Within PBEsol, NbTaAsP (Imm2, no. 44) is found to have an energy of formation of -0.9 eV/atom.
Within PET-OMat-S (machine-learned potential), the (11$\bar{2}$0) face of InBP$_2$ (R3m, no. 160) (3.7 Å film) is found to have a surface energy of 0.1 J/m2.
Within PBEsol+D3(BJ), ordered Cd$_{0.5}$Zn$_{0.5}$Cl$_2$ (C2/m, no. 12) is found to have a bulk modulus of 33 GPa.
Within optB88-vdW, a neutral Hf-site vacancy in Hf$_2$CN (P$\bar{3}$m1, no. 164) (36-atom cell) is found to have a density of states within about 0.4 eV of the Fermi level of 0.290 states/eV per atom.
Within LDA, ScAl3N4 (Pm-3m) is found to have an energy of mixing from ScN and AlN in the Fm-3m structure of 157.4 meV/atom.
Within WC, SnAgLiSb$_2$ (P$\bar{4}$m2, no. 115) is found to have a volume of 27 Å³/atom.
A free-standing 2D crystal of CrOCl (Pmmn, no. 59) (1 layer) was studied in vdW-DF-C09, where its net moment equals 1.0 μB/atom.
The (10$\bar{1}$0) face of hcp Zn (P6$_3$/mmc, no. 194) (11.5 Å film) was studied in PBE, where its density of states within about 0.4 eV of the Fermi level equals 0.251 states/eV per atom.
A free-standing 2D crystal of InS (P$\bar{6}$m2, no. 187) (4 layers) was studied in PBE0@PBE, where its electron affinity equals 4.3 eV.
A sheet of MnPSe3 (R-3) (1 layer) was studied in rev-vdW-DF2 (remark: not the ground state), where its mean distance to the nearest neighbour equals 2.322 Å, its height between the outermost atoms equals 3.363 Å and its lattice constant a equals 6.297 Å.
Within revPBE, the (11$\bar{2}$0) face of InLiAsCl (R3m, no. 160) (4.2 Å film) is found to have an electron affinity of 2.9 eV.
Within PBEsol, the (1 1 0) face of PdCs$_2$F$_6$ (Fm$\bar{3}$m, no. 225) (12.6 Å film) is found to have an electron affinity of 5.1 eV.